[RPBE+D3] rhombohedral MgZnNBr (space group R3m), at 1.5 GPa: CBM effective mass = 0.16 mₑ
[PBEsol] tetragonal ordered Al0.5In0.5N (space group P4/mmm) (remark: doubtful): CBM effective mass = 0.32 mₑ
[r2SCAN] rhombohedral ZnGeTi2O6 (space group R3), -3% biaxial strain in the (0001) plane, other dimensions held (remark: doubtful): CBM effective mass = 1.92 mₑ
[PBE] rhombohedral ordered NaTa0.5Nb0.5O3 (space group R3), +1% uniaxial strain along [0001]: CBM effective mass = 0.77 mₑ
[PBEsol] monoclinic Sn3CO8 (space group C2): CBM effective mass = 0.32 mₑ
[AM05] tetragonal Ba3PbTi2O9 (space group P4mm), at 15 GPa: CBM effective mass = 0.33 mₑ
[vdW-DF-cx] ZrHf2S6, 2D slab (remark: doubtful): CBM effective mass = 0.43 mₑ
[mBJ] rhombohedral ordered Sn0.75Si0.25O2 (space group R-3), +2.4% biaxial strain in the (0001) plane, other dimensions held: CBM effective mass = 0.22 mₑ
[PBEsol] TiO2-B, +1.6% biaxial strain in the (001) plane (remark: doubtful): CBM effective mass = 2.40 mₑ [measured: unstrained TiO2 (anatase, I41/amd): electron mass = 1 m_e (single crystal)]
[mBJ] rhombohedral AlGaS3 (space group R3c): CBM effective mass = 0.27 mₑ
[RPBE] monoclinic ordered Sn0.5Si0.5O2 (space group P2_1), +3.6% shear strain between [100] and [010]: CBM effective mass = 0.58 mₑ
[PBEsol] perovskite LaScO3: CBM effective mass = 1.23 mₑ
[AM05] orthorhombic ordered Ba0.5Sr0.5ZrO3 (space group Pmm2): CBM effective mass = 0.57 mₑ
[PBEsol] orthorhombic ordered Mg0.5Zn0.5Sn2O5 (space group Amm2), -1% biaxial strain in the (001) plane: CBM effective mass = 0.24 mₑ
[PBEsol] tetragonal Mg2ZnO3 (space group I4/mmm), +0.8% biaxial strain in the (001) plane: CBM effective mass = 0.28 mₑ
[r2SCAN] orthorhombic ZnPtO3 (space group Cmcm): CBM effective mass = 0.95 mₑ
[GLLB-SC] orthorhombic ordered TlCl0.5I0.5 (space group Amm2): CBM effective mass = 0.38 mₑ
[PBEsol] monoclinic ordered Ga1.5Al0.5O3 (space group Cm), +3.6% uniaxial strain along [100], other dimensions held: CBM effective mass = 0.26 mₑ
[PBEsol] trigonal ordered Mg0.125Zn0.875S0.75Se0.25 (space group P3m1), +3% biaxial strain in the (0001) plane, other dimensions held: CBM effective mass = 0.14 mₑ
[PBE] monoclinic Sc2SbFeO6 (space group Cm) (remark: doubtful): CBM effective mass = 4.61 mₑ
[PBE] tetragonal Sr2MgWO6, -0.8% uniaxial strain along [001] (remark: doubtful): CBM effective mass = 1.26 mₑ
[r2SCAN] hexagonal Sc2LuAlO6 (space group P-6m2), at 1.5 GPa: CBM effective mass = 0.59 mₑ
[PBEsol] orthorhombic SiO2 (space group Pna2_1), +3.6% uniaxial strain along [001]: CBM effective mass = 0.54 mₑ [measured: SiO2 (amorphous): electron mass = 0.5 m_e (film, tunnelling effective mass, thermally grown thin oxide, Fowler-Nordheim tunnelling)]
[LDA] Ga5AlN6 (space group R3): CBM effective mass = 0.21 mₑ